Computed values

r²SCAN+rVV10 predicts that the ligand transfer F* + AlCl(CH3)2 → CH3* + AlFCl(CH3), which hands CH3 to a top Al atom (originally bonded to 2 O and 2 F; already with 2 CH3 in place of as many F) on surface-fluorinated α-Al2O3(0001), 10.2 F nm⁻² (cell area 1.37 nm²) (remark: the starting surface has a lower form) has a C-Al separation at the saddle point (bond formed in the reaction) of 2.17 Å, an Al-F separation at the saddle point (bond formed in the reaction) of 2.14 Å, an interatomic Al-C distance in the activated complex (bond cleaved by the reaction) of 2.48 Å and a lower bound on the imaginary frequency of the transition state of 122 1/cm.